DFT results

At the PBEsol (partly with r2SCAN force constants) + T-matrix and Boltzmann transport level, the K_Al defect in AlN (aluminum nitride) (charge -2, no free-carrier scattering, 1e20 defects/cm³, averaged over directions) (remark: the same calculation in r2SCAN missed its lab check on dopants that give free carriers) shows a lattice thermal conductivity at 300 K (with only the defect's mass change) of 275 W/(m K).